[r2SCAN (CP2K, relaxed, arrangements: 3)] Si migration along O-Si⁴⁺-O in amorphous SiO2 (model A, around site 40, Si-O-Si angles 128° and 128°): ΔEf referenced to the same atom in the Si crystal = 4.86 eV